Simulation summary

Cd6Zn4S6Te3Se (#1)
functional: GGA-PBE
remark: doubtful: it includes the strain energy of another functional's geometry
ΔE_mix vs. Cm Cd3Zn2S3Se2 and Cm Cd3Zn2S3Te2: 0.770 meV atom⁻¹